First-principles data

[rev-vdW-DF2//r2SCAN+rVV10] Mo(cht)(CO)2*-decorated amorphous HfO2 (6.7 OH per nm²), made by Mo(cht)(CO)3 → Mo(cht)(CO)2* + CO, H2 adsorbed, lateral cell area: 1.19 nm² (remark: not checked against measurements; one patch of a glass that a learned potential made; the precursor's own reaction is doubtful; the reference surface relaxed to a lower form): adsorption energy for molecular (undissociated) adsorption, negative if favorable = -0.10 eV
[transition-state theory on optB88-vdW//r2SCAN+rVV10] bare (100) face of TiN, reaction Cu(dmap)2 → Cu(dmap)* + dmap* (Cu(dmap)2 = bis(1-dimethylamino-2-propoxo)copper), supercell area 1.78 nm², p_gas = 10 Pa (remark: r2SCAN+rVV10 missed its lab check on sticking probabilities; a higher saddle may lie on the way; a lower path may exist; a structure isn't fully relaxed): log10 of the rate constant of the reverse reaction in s⁻¹ at 250 °C = 8.2